Formula, Space group, Case, Method, Result
BaIr₂Si₉(001), "C2/c, #15", "top layer Si, then 2 Si, from the bulk band edges", hybrid DFT (HSE06), electron affinity χ 3.8 eV
Sr5Sb3F, I4/mcm, "(112) surface, ending in 2 Sr over Sr, from the bulk band edges", hybrid DFT (HSE06), electron affinity χ 1.4 eV
MgCu2-type SrPt₂(100), -, "top layer 2 Pt, then Sr and, on the other side, top layer Sr, then 2 Pt", DFT (r2SCAN), mean E_surf 1.29 J/m2; mean surface stress (f_xx + f_yy)/2 (tension positive) 1.9 N/m
zinc-blende CdTe, F-43m, W on Cd's site, DD-RSH-CAM, "zero-phonon line (ZPL) for electron capture at q = +2 1.18 eV; relaxation energy for electron capture in charge state +2 0.30 eV; ⟨ħω⟩ (e⁻ capture, initial q = +2) 15 meV; lower bound to the Huang-Rhys S factor for electron capture at a centre in charge state +2 20.7; classical barrier for electron capture by multiphonon emission at a center of charge +2 0.64 eV; photoluminescence peak energy for radiative recombination of a conduction-band electron with the defect in charge state +2 0.88 eV"